Calculated properties

According to r2SCAN, Si dangling bond back-bonded to two Si and one O near the HfSiO4/Si(001) interface (0.6 Å into the Si from interface 2, the lower (001) face of Si against HfSiO4, total charge 0, reaction: Si-Cl + H2O → Si-OH + HCl) (remark: one path at one site in one model; not checked against measurements) has an initial-state energy EIS referenced to the isolated neutral passivated dangling bond and H2O(g) of -0.94 eV and an E_final − [E(isolated neutral passivated site) + E(H2O, gas)] of 0.45 eV.
According to RPBE, Ge dangling bond back-bonded to two Ge and one O near the GeO2/Ge(001) interface (0.9 Å into the Ge from interface 1, total charge 0, reaction: among the atoms of Ge-Cl + H2O, a step that breaks Ge-Cl and O-H and forms Ge-O, Ge-Cl, Ge-O and O-H) (remark: one path at one site in one model; may include a change elsewhere in the stack; not checked against measurements) has an initial-state energy EIS referenced to the isolated neutral passivated dangling bond and H2O(g) of 0.38 eV and an E_final − [E(isolated neutral passivated site) + E(H2O, gas)] of 0.20 eV.
According to HSE06, a Si dangling bond (backed by three C) near the interface of SiO2 on the polar faces of 4H-SiC (0.8 Å into the 4H-SiC from interface 1, the Si face, (0001), of 4H-SiC against SiO2, total charge 0, reaction: Si-F + H2O → Si-OH + HF) (remark: one path at one site in one model; the bonds that change differ from those named; not checked against measurements) has an initial-state energy EIS referenced to the isolated neutral passivated dangling bond and H2O(g) of -0.10 eV, a transition-state energy ETS referenced to the isolated neutral passivated dangling bond and H2O(g) of 2.57 eV and an E_final − [E(isolated neutral passivated site) + E(H2O, gas)] of 0.29 eV.